Formula & System & Functional & Remark & Result \\
\hline
amorphous SiO2 with 4.1 OH per nm² & reaction [C8H17O3P]H* + Hf(NMe2)4 → [C8H17O3P]Hf(NMe2)3* + HNMe2 (Hf(NMe2)4 = tetrakis(dimethylamido)hafnium) at a full inhibitor layer of octylphosphonic acid (bound by OctPO3H2 + OH* → PC8H18O3* + H2O; 4.1 per nm²), 1.45 nm² cell, gas at 10 Pa & transition-state theory on rev-vdW-DF2//r2SCAN+rVV10 & not checked against measurements; a product has no bond to the surface, and might desorb; one patch of a glass that a learned potential made; the slab has a lower form; with estimated vibrations & log10(k_−1/s⁻¹) for the reverse step at 250 °C 12.2 \\
TiN(111), with a full layer of O in the places of the next N, and H on one O in three & reaction O-H* + Hf(MeCp)2Me(OMe) → O-Hf(MeCp)2Me* + MeOH (Hf(MeCp)2Me(OMe) = methoxo(methyl)bis(methylcyclopentadienyl)hafnium), 1.62 nm² cell, gas at 10 Pa & transition-state theory on optB88-vdW//r2SCAN+rVV10 & r2SCAN+rVV10 missed its lab check on sticking probabilities; the saddle may be that of another motion; with estimated vibrations & log10 of the surface reaction rate constant relative to the adsorbed state, k in s⁻¹, T = 250 °C -5.1 \\
clean W(110) surface & reaction Hf(OiPr)4 → Hf(OiPr)3* + OiPr* (Hf(OiPr)4 = tetraisopropoxohafnium) at a full inhibitor layer of aniline (bound by aniline → C6H6N* + ½ H2; 2.7 per nm²), less one molecule per cell,, A = 1.48 nm² per cell & r2SCAN+rVV10 & an unconfirmed saddle & Hf–O distance of the forming or breaking bond in the activated complex 3.03 Å; Hf–W distance of the forming or breaking bond in the activated complex 2.99 Å; O–W distance of the forming or breaking bond in the activated complex 1.96 Å \\
bare Co(0001) & reaction Ru(EtCp)2 → Ru(EtCp)* + EtCp* (Ru(EtCp)2 = bis(ethylcyclopentadienyl)ruthenium) at a full inhibitor layer of butylphosphonic acid (bound by BuPO3H2 → PC4H10O3* + ½ H2; 5.4 per nm²), 1.47 nm² cell, gas at 10 Pa & transition-state theory on rev-vdW-DF2//r2SCAN+rVV10 & not checked against measurements; a surface atom is drawn up, over an unknown barrier; from a constrained structure, not a true saddle; the final products' energy is unknown; the top may be a constrained point on the way into the layer; with estimated vibrations & base-10 logarithm of the per-site net rate in s⁻¹ at 150 °C, assuming no competing reactions -55.7; base-10 logarithm of the per-site net rate in s⁻¹ at 250 °C, assuming no competing reactions -45.3; base-10 logarithm of the per-site net rate in s⁻¹ at 350 °C, assuming no competing reactions -38.2 \\
GaN(0001), with OH on three in four of the top Ga atoms and H2O on the rest & reaction O-H* + HfCl4 → O-HfCl3* + HCl, 1.05 nm² cell, gas at 10 Pa & transition-state theory on rev-vdW-DF2//r2SCAN+rVV10 & this method missed its lab check on sticking probabilities; a lower path may exist; includes a surface proton's move; other bonds change too; the polar slab has an unscreened field; the slab has a lower form & base-10 logarithm of the per-site net rate in s⁻¹ at 150 °C, assuming no competing reactions 4.2; base-10 logarithm of the per-site net rate in s⁻¹ at 250 °C, assuming no competing reactions 4.1; base-10 logarithm of the per-site net rate in s⁻¹ at 350 °C, assuming no competing reactions 4.1; base-10 logarithm of the per-site net rate in s⁻¹ at 450 °C, assuming no competing reactions 4.0 \\
a-HfO2 (6.7 OH/nm²) & reaction [C4H10O3Si]H* + HfCl4 → [C4H10O3Si]HfCl3* + HCl at a full inhibitor layer of butyltrihydroxysilane (bound by Si(nBu)(OH)3 + OH* → SiC4H11O3* + H2O; 4.2 per nm²), 1.19 nm² supercell, gas pressure 10 Pa & transition-state theory on ωB97M-V//r2SCAN+rVV10 & not checked against measurements; from a constrained structure, not a true saddle; one patch of a glass that a learned potential made; the products lie above the transition state; the reference layer relaxed to a lower form; the separated products may be too high; with estimated vibrations & base-10 logarithm of the per-site net rate in s⁻¹ at 150 °C, assuming no competing reactions -2.3; base-10 logarithm of the per-site net rate in s⁻¹ at 250 °C, assuming no competing reactions -2.1; base-10 logarithm of the per-site net rate in s⁻¹ at 350 °C, assuming no competing reactions -1.9 \\
clean Ru(0001) surface & imidazole adsorbed, A = 1.01 nm² per cell & r2SCAN+rVV10 & - & adsorption energy of the intact molecule, negative when bound -2.03 eV \\
clean Cu(111) surface & reaction Ru(acac)2(CO)2 → Ru(acac)(CO)2* + acac* (Ru(acac)2(CO)2 = bis(acetylacetonato)dicarbonylruthenium) at a full inhibitor layer of butanethiol (bound by BuSH → C4H9S* + ½ H2; 6.1 per nm²), 1.48 nm² supercell, gas pressure 10 Pa & transition-state theory on rev-vdW-DF2//r2SCAN+rVV10 & not checked against measurements; a surface atom is drawn up, over an unknown barrier; from a constrained structure, not a true saddle; its electronic state is in doubt; the final products' energy is unknown; with estimated vibrations & base-10 logarithm of the per-site net rate in s⁻¹ at 150 °C, assuming no competing reactions -31.5; base-10 logarithm of the per-site net rate in s⁻¹ at 250 °C, assuming no competing reactions -25.9; base-10 logarithm of the per-site net rate in s⁻¹ at 350 °C, assuming no competing reactions -22.1 \\
NiAl (110), bare & reaction [C4H9S]* + Hf(NMe2)4 → NMe2* + [C4H9S]Hf(NMe2)3 (Hf(NMe2)4 = tetrakis(dimethylamido)hafnium) at a full inhibitor layer of butanethiol (bound by BuSH → C4H9S* + ½ H2; 6.5 per nm²), less one molecule per cell,, 0.92 nm² supercell, gas pressure 10 Pa & transition-state theory on rev-vdW-DF2//r2SCAN+rVV10 & not checked against measurements; a lower path may exist; a surface atom is drawn up, over an unknown barrier; an inhibitor lifts off the surface, over an unknown barrier; from a constrained structure, not a true saddle; the reference layer relaxed to a lower form; with estimated vibrations & Arrhenius activation energy referenced to the adsorbed state at 250 °C 2.99 eV; log10 of the surface reaction rate constant relative to the adsorbed state, k in s⁻¹, T = 250 °C -20.2; log10 of the reactive sticking coefficient at 250 °C -33.3 \\
hydroxylated m-ZrO2(-111) with 4.5 × 10¹⁴ bridging OH/cm² & reaction [C4H8O]H* + MoCl5 → [C4H8O]MoCl4* + HCl at a full inhibitor layer of butanal (bound by butanal + H* → C4H9O*; 3.0 per nm²), less one molecule per cell,, A = 1.33 nm² per cell & optB88-vdW//r2SCAN+rVV10 & not checked against measurements; other bonds change too & apparent barrier (transition state vs. separated reactants) -1.30 eV; barrier height measured from the adsorbed state 0.34 eV; ΔE, separated reactants → separated products -1.98 eV \\
distorted bare cubic TaN(100) surface & reaction HfCpCl3 → C5H4Cl3Hf* + H* (by C-H scission, on the surface's metal atoms; HfCpCl3 = trichloro(cyclopentadienyl)hafnium), A = 1.54 nm² per cell & optB88-vdW//r2SCAN+rVV10 & not checked against measurements; a structure isn't fully relaxed; its electronic state is in doubt; the ideal slab's distortion is peculiar to this cell & reaction energy from the separated reactants to the adsorbed products -3.67 eV \\
amorphous Si3N4 with 4.3 NH2 and 4.3 NH per nm², carrying the product of N-H* + MoCp2H2 → N-MoH2(C5H5)* + CpH & reaction MoH2(C5H5)* + H2 → MoH3* + CpH, 1.16 nm² supercell, gas pressure 10 Pa & transition-state theory on HSE06-D3(BJ)//r2SCAN+rVV10 & not checked against measurements; a lower path may exist; includes a rearrangement of the surface; its edge-sharing tetrahedra may be unusually reactive; one patch of a glass that a learned potential made; the slab has a lower form; with estimated vibrations & log10 of the surface reaction rate constant relative to the adsorbed state, k in s⁻¹, T = 250 °C 6.8 \\
hydroxylated (0001) surface of wurtzite ZnO with 5.6 bridging OH groups per nm² & reaction O-H* + Ru(dmbd)(CO)3 → O-Ru(CO)3(dmbd·H)* (Ru(dmbd)(CO)3 = tricarbonyl(2,3-dimethylbutadiene)ruthenium), 1.08 nm² supercell, gas pressure 10 Pa & transition-state theory on rev-vdW-DF2//r2SCAN+rVV10 & this method missed its lab check on sticking probabilities; a lower path may exist; a lower, reacted state exists; the polar slab has an unscreened field; with estimated vibrations & log10 of the surface reaction rate constant relative to the adsorbed state, k in s⁻¹, T = 250 °C -3.7 \\
a-Al2O3 (7.2 OH/nm²) & reaction [C7H5O2]* + MoCl5 → Cl* + [C7H5O2]MoCl4* at a full inhibitor layer of benzoic acid (bound by PhCOOH + OH* → C7H5O2* + H2O; 4.5 per nm²), less one molecule per cell,, A = 1.11 nm² per cell & rev-vdW-DF2//r2SCAN+rVV10 & not checked against measurements; a chelated product may be lower; a product has no bond to the surface, and might desorb; one patch of a glass that a learned potential made; other bonds change too; the slab has a lower form & reaction energy from the separated reactants to the adsorbed products 0.18 eV \\
bare Rh(111) & reaction Ru(EtCp)2 → C14H17Ru* + H* (by C-H scission; Ru(EtCp)2 = bis(ethylcyclopentadienyl)ruthenium) at a full inhibitor layer of aniline (bound by aniline → C6H6N* + ½ H2; 3.0 per nm²), less one molecule per cell,, 0.99 nm² cell & r2SCAN+rVV10 & r2SCAN+rVV10's magnetism here may be an artefact & Bader charge of the reacting Rh atom at the transition state 0.06 e; Bader charge of the reacting C atom at the transition state -0.21 e; Bader charge of the reacting H atom at the transition state 0.04 e \\
hydroxylated h-La2O3(0001) with 10.0 OH nm⁻² & MoCl5 adsorbed, A = 1.20 nm² per cell & ωB97M-V//r2SCAN+rVV10 & not checked against measurements; includes a rearrangement of the surface; the slab has a lower form; the surface has many forms, and lower ones may exist & adsorption energy of the intact molecule, negative when bound -4.77 eV \\